{"formula": "amorphous indium-zinc oxide (5:1 In:Zn)", "case": "In atom (neighbours O at 2.07, 2.13, 2.18 and 2.19 Å; H at 1.86 Å; nearest metal In at 3.18 Å; 1.86 Å from the defect) at an O vacancy holding two H (charge +2; as one H on metal and a hydroxyl; the missing O was bonded to 3 In; nearest metals In at 2.0 Å, In at 2.1 Å, In at 2.3 Å, Zn at 3.4 Å and In at 3.6 Å)", "xc": "HSE06 on r2SCAN geometries", "remark": "such values missed their lab check, which had only other elements; a learned potential made the glass", "quadrupole coupling C_Q of ¹¹⁵In [MHz]": 140, "field-gradient asymmetry η": 0.49}